Calculated properties

| Compound | Symmetry | System | Method | Remark | Result |
|---|---|---|---|---|---|
| reaction Rh(EtCp)(cod)* → Rh(EtCp)* + cod* on Rh(211) precovered with 1.1 (EtCp) per nm² | - | 1.78 nm² cell, cod: 1,5-cyclooctadiene | harmonic transition-state theory on rev-vdW-DF2 | this method missed its lab check on clean surfaces' barriers; DFT didn't follow the whole path; may be too fast, as any rise to the separated fragments isn't counted | log10 of the reaction probability per collision from the gas (300 °C, if the layer doesn't block it) 0.0 |
| orthorhombic antipolar ZrO₂ (space group No. 61, Pbca) containing gallium on 6.25% and vanadium on 6.25% of its cation sites | - | stress-free, one quasi-random Zr28Ga2V2O64 cell | LDA | not checked against measurements | calculated band gap (counting any defect levels) 1.8 eV |
| amorphous oxide with a metal composition of In:Ga:Zn = 1:4:1 | - | O atom (bonded to 2 In and 1 Ga; 3.91 Å from the defect) at interstitial H (charge -1; as H on metal; nearest metals Zn at 1.8 Å, In at 1.9 Å, Ga at 2.9 Å, Zn at 2.9 Å and In at 3.1 Å) | HSE06 on r2SCAN geometries | such values missed their lab check; a learned potential made the glass; usually not the lowest form at this charge | quadrupole coupling C_Q of ¹⁷O 5.62 MHz |
| amorphous In-Ga oxide (In:Ga = 1:2) | - | O atom (bonded to 1 In and 2 Ga; 2.59 Å from the defect) at interstitial H (charge -1; as H on metal; nearest metals Ga at 1.7 Å, Ga at 1.9 Å, In at 3.3 Å, Ga at 3.4 Å and Ga at 3.4 Å) | r²SCAN | not checked against measurements; a learned potential made the glass; usually not the lowest form at this charge; without the cell's charged background, about 0.2 eV higher per unit of positive charge; with the core hole its sign may differ | initial-state O 1s binding-energy shift (relative to its element's mean in the defect-free film) -0.18 eV; initial-state O 1s binding-energy shift (relative to the same atom without the defect) -0.30 eV |
| Ga at the Σ17 (530)[001] symmetric tilt grain boundary in bcc Mo | - | one solute atom per 0.87 nm² | RPBE | only its sign in r2SCAN was checked against measurements | Rice-Wang change in the work of separation per solute atom (negative if embrittling) (solute at its most stable site on either fracture surface) -1.35 eV |
| Ir | Fm-3m | randomly placed Mg atoms on Ir sites, 2.9 per 100 lattice sites | r2SCAN on PBEsol geometries | - | rough share of the projected density of states at the Fermi level (on Ir) 100 %; rough share of the projected density of states at the Fermi level (on Mg) 0.0 % |
| rearranged form of bare β-Ga2O3(010) | - | recoil ejection of O from the surface, kick 25° from the outward normal at a random open azimuth to the O atom, which has 2 O-Ga bonds to the surface and is outermost, 1.37 nm² cell at 0 K, one trajectory after a recoil of 9.37 eV | r2SCAN molecular dynamics | - | rise of the O (at 6.11 fs) 0.57 Å; rise of the O (at 11.99 fs) 1.05 Å; rise of the O (at 18.6 fs) 1.50 Å; rise of the O (at 28.5 fs) 2.06 Å; rise of the O (at 39.74 fs) 2.54 Å; rise of the O (at 53.99 fs) 3.01 Å |
| amorphous In-Ga oxide (In:Ga = 3:1) | - | O atom (neighbours Ga at 1.90 Å (which has 5 O), In at 2.06 Å (5 O), In at 2.12 Å (6 O); 2.75 Å from the defect) at interstitial H (charge -1; as H on metal; nearest metals In at 1.8 Å, In at 2.0 Å, Ga at 2.9 Å, In at 3.1 Å and In at 3.3 Å) | HSE06 on r2SCAN geometries | such values missed their lab check; a learned potential made the glass; usually not the lowest form at this charge | quadrupole coupling C_Q of ¹⁷O 4.37 MHz; field-gradient asymmetry η 0.71 |
| fluorinated m-HfO₂(1̄11) with 18.3 F/nm² | - | ligand transfer F* + TiCl4 → Cl* + TiFCl3, which hands Cl to a top Hf atom (originally bonded to 5 F and 3 O; already with 2 Cl in place of as many F; already 2.8 Å from its original site), 1.31 nm² cell | HSE06-D3(BJ)//r2SCAN+rVV10 | r2SCAN+rVV10 missed its lab check on barriers; a higher saddle may lie on the way; a lower path may exist; the barrier may be largely the molecule's release from another site; the starting surface has a lower form; the surface is metastable, as it has a lower form | transition-state energy (relative to the separated reactants) 0.36 eV; reverse barrier (from an intermediate) 0.06 eV |
| α-cristobalite SiO2(101) with 4.9 single silanols per nm² | - | band of the bend of OH bonded to Si (mixed with the Si-O stretch of OH bonded to Si; the lower in wavenumber of 2 such; one mode per cell) at the reacting site before the step O-HfCl3* + NH3 → O-HfCl2(NH2)* + HCl (earlier: HfCl4 binds at O-H and loses Cl as HCl), 1.6 nm² cell | GGA-PBEsol | not checked against measurements; rough, from few k-points | infrared intensity (per cell, summed over both in-plane directions) 11 km/mol |
| 4H-silicon carbide | - | complex formed by vanadium on the Si site and a Si-on-C antisite, 4H polytype, charge -1, spin 1, on the quasi-cubic site of C and the quasi-cubic site of Si, about C3v symmetry | DD-PBE0 on HSE06 geometries | - | net spin on all the C atoms 0.17 electrons; net spin on all the Si atoms 0.20 electrons; net spin on all the V atoms 1.64 electrons |
| bare hexagonal La2O3(0001) | - | ordered monolayer of the carboxylic acid C5H10O2 (R-COOH → RCOO* + H*, R = butyl, H* on a surface anion), 2.99 molecules per nm², 2 per cell | r2SCAN+rVV10 on rev-vdW-DF2 geometries | not checked against measurements; includes a rearrangement of the surface | reaction energy per molecule (from the uncoated surface and the gas, negative if favourable) -2.31 eV |
| Si₃₆O₇₅H₆ model of amorphous SiO₂ with a 1:6 OH-to-Si ratio | - | one NO molecule | r2SCAN+rVV10 | not checked against measurements; the glass is a bond-switching model; the search can miss sites where the gas takes an electron or reacts; in some cells the top is approximate, as no saddle converged, or what the saddle joins is unconfirmed | barrier to permeation (highest point of the easiest path through the glass, relative to the free gas, median over 5 cells) 0.47 eV; barrier to permeation with zero-point energy (highest point of the easiest path through the glass, relative to the free gas, median over 5 cells) 0.51 eV; barrier to diffusion (highest point of the easiest path through the glass, relative to the lowest site, median over 5 cells) 0.83 eV; barrier to diffusion with zero-point energy (highest point of the easiest path through the glass, relative to the lowest site, median over 5 cells) 0.84 eV |
| monoclinic zirconia | - | complex formed by H at an interstitial site and Sc on the Zr site (Hᵢ–Sc_Zr), charge +1, spin 1/2, about C1 symmetry, nucleus: O with 2 Zr at 2.18 to 2.21 Å and 1 Sc at 2.27 Å, with the most spin | HSE | a lower, rearranged state exists | isotropic ¹⁷O hyperfine coupling a -44.4 MHz; axial ¹⁷O hyperfine coupling b (A∥ = a + 2b) -121 MHz; quadrupole coupling eQVzz/h of ¹⁷O -14.5 MHz; field-gradient asymmetry η 0.19; net spin on the atom (in its Voronoi cell) 0.824 electrons; net s spin on the atom (in its PAW sphere) 0.012 electrons |
| wurtzite ZnO with Na on 25% of the cation sites and Al on 25% of the cation sites | - | stress-free, one quasi-random Zn24Na12Al12O48 cell, uniform polarization reversal through the layered hexagonal structure | r2SCAN+rVV10 | - | volume per cation site (at the transition state) 22.61 Å³; c/a ratio (at the transition state) 1.263; calculated band gap (at the transition state) 1.4 eV |
| GaN (gallium nitride) | - | complex formed by Si on the Ga site and Al on the Ga site (SiGa–AlGa), charge +1, Cs symmetry, local vibrational mode: the 9th highest of 9 found about its light atoms, in a phonon gap | r²SCAN | its lab check passed, but had no case like this; further local modes may be missing | isotope shift of the harmonic wavenumber (³⁰Si in place of ²⁸Si at the defect's Si) -2.6 cm-1 |
| β-Si₃N₄(0001) (NH₂: 6.0 nm⁻², NH: 6.0 nm⁻²) | - | band of the antisymmetric N-H stretch of hydrogen-bonded NH2 bonded to Si (one mode per cell) at the reacting site after the step N-H* + Si(nPr)(OMe)3 → N-Si(nPr)(OMe)2* + MeOH, 1.5 nm² cell | r2SCAN+rVV10 | such values missed their lab check in r2SCAN+rVV10; the product may have lower forms; rough for a hydrogen-bonded group | anharmonic wavenumber (Morse estimate) 3424 cm-1 |
| zincblende ZnS(110) surface with one H₂S adsorbed per surface Zn atom and 1/3 of the molecules dissociated to SH + H | - | band of the S-H stretch of hydrogen-bonded SH2 bonded to Zn (the higher in wavenumber of 2 such; one mode per cell) at the reacting site after the step S-H* + MoO2Cl2 → S-MoO2Cl* + HCl, 1.2 nm² cell | r2SCAN+rVV10 | the product may have lower forms; rough for a hydrogen-bonded group | anharmonic wavenumber (Morse estimate) 2423 cm-1 |
| Ta₂N (ditantalum nitride) | #162 | Zr diffusing by the vacancy mechanism, on Ta's site, paired with a vacancy of Ta, rich limits set by the pure elements or spontaneous vacancies, ignoring other compounds | RPBE on r2SCAN geometries | the same calculation in r2SCAN missed its lab check; diffusion in real samples may be far faster | activation energy of diffusion with equilibrium vacancies (Ta-rich) 5.67 eV; activation energy of diffusion with equilibrium vacancies (N-rich) 4.49 eV |
| CH₃CH₂CH₂CH₃* → CH₃CH₂CH₂CH₂* + H* on Al/Ru-terminated RuAl(110) | - | - | r2SCAN+rVV10//rev-vdW-DF2 | the same calculation in rev-vdW-DF2 missed its lab check; the slab's lower magnetic state isn't used | activation barrier from the adsorbed reactant 0.62 eV; energy of the transition state relative to the gas-phase reactant -0.12 eV |
| a-Si₂N₂O | - | reaction Si-O + H2S → Si-SH + H-O of one molecule with one Si-O bond, at one 1.61 Å bond picked as typical, with the attacked Si bonded to 1 O and 3 N, and the leaving O to 2 Si at an angle of 163° to the bond | PBE0-D3(BJ) on r2SCAN+rVV10 geometries | not checked against measurements; a learned potential made the glass; other bonds change too | energy of the molecule beside the bond before it reacts (relative to the free gas and the empty glass) 0.62 eV |
| O vacancy in the vicinity of the a-InGaZn₄O₇/a-Al₂O₃ interface | - | 0.4 Å into the amorphous Al2O3 from interface 2 | HSE | one site in one model; a metastable level; the defect moves or rebonds away from this site; this method missed its lab check | transition level above valence band of amorphous InGaZn4O7 (+1/0) 2.42 eV |
| the reaction Si2H6* → SiH3SiH2* + H* on Ru/Si-terminated CsCl-type RuSi(110) precovered with 13.4 O per nm² | - | 0.97 nm² cell | rev-vdW-DF2 | the layer has a lower arrangement that the search missed; the saddle has no imaginary mode on a rigid slab; the surface itself rearranges; may include a further rebuilding of the surface; DFT didn't follow the whole path | Si-H distance in the transition state (breaking bond) 2.01 Å; net Bader charge on the adsorbate in the transition state 0.28 e; zero-point correction to the forward barrier -0.01 eV |
| Ge(001)-(2×1):H surface, apart from the reacting sites | - | reaction PCl3(g) → PCl2* + Cl* (dissociative adsorption) at the two atoms of one dimer (bare Ge and bare Ge), 2.56 nm² cell | transition-state theory on rev-vdW-DF2//r2SCAN+rVV10 | r2SCAN+rVV10 missed its lab check on barriers; a higher saddle may lie on the way | log10 of the rate of crossing the barrier in s⁻¹ (from the gas at 1 Torr, per free site, 300 °C) 1.8; log10 of the rate of crossing the barrier in s⁻¹ (from the gas at 1 Torr, per free site, 400 °C) 1.7; log10 of the rate of crossing the barrier in s⁻¹ (from the gas at 1 Torr, per free site, 500 °C) 1.7; log10 of the rate constant of crossing the barrier in s⁻¹ (from the adsorbed state, 300 °C) 8.1; log10 of the rate constant of crossing the barrier in s⁻¹ (from the adsorbed state, 400 °C) 8.8; log10 of the rate constant of crossing the barrier in s⁻¹ (from the adsorbed state, 500 °C) 9.4 |